Computed values

Au₃CuNi₂Sn₂ in Amm2, [100] axis strained uniaxially by -1.2% by PBEsol → density of states within about 0.2 eV of the Fermi energy 0.475 states/eV per atom, strain energy E_s 0.538 meV/atom, stress along the uniaxial loading direction (positive for tension) -0.957 GPa
TaNbCN in R3m by PBE → density of states within about 0.2 eV of the Fermi energy 0.299 states/eV per atom, mean Fermi speed 7.917 10⁵ m/s
TiW₂NbC₄ in Pmm2, 10 GPa by LDA → density of states within about 0.2 eV of the Fermi energy 0.635 states/eV per atom
1T-TiSe₂ by PBE+D3(BJ) → density of states within about 0.2 eV of the Fermi energy 0.313 states/eV per atom, mean Fermi speed 4.198 10⁵ m/s
C15 HfV₂ by LDA → density of states within about 0.2 eV of the Fermi energy 2.064 states/eV per atom
NbWSe₂Te₂ in P3m1 by optB86b-vdW → density of states within about 0.2 eV of the Fermi energy 0.577 states/eV per atom
ordered Ta₀.₂₅Nb₀.₇₅N in P6̄m2, [0001] axis strained uniaxially by -1.5% by PW91 → density of states within about 0.2 eV of the Fermi energy 0.103 states/eV per atom
FePt₄Ni₃ in P4mm by LDA → density of states within about 0.2 eV of the Fermi energy 1.281 states/eV per atom, electron spin polarization in an energy window around E_F -36.22 %, highest spin magnetic moment among all atomic sites 2.913 μB
CuC₆ in P6/mmm, keeping the AuC₆ lattice by GFN1-xTB (tight binding) (remark: doubtful: it relaxed to a cell whose proportions differ from the given one's by over 8%) → density of states within about 0.2 eV of the Fermi energy 0.150 states/eV per atom
ZnGeN₂ in P6̄m2 by LDA → density of states within about 0.2 eV of the Fermi energy 0.320 states/eV per atom
ThAu in Cmcm, +1.5% biaxial strain in the (001) plane, other dimensions held by rVV10+SOC → density of states within about 0.2 eV of the Fermi energy 1.134 states/eV per atom, mean Fermi speed 2.880 10⁵ m/s
Ta₂V₃C₅ in P6̄m2, keeping the Ta₂Nb₃C₅ lattice by PBEsol → density of states within about 0.2 eV of the Fermi energy 0.780 states/eV per atom, electron spin polarization in an energy window around E_F 1.14 %, highest spin magnetic moment among all atomic sites 0.625 μB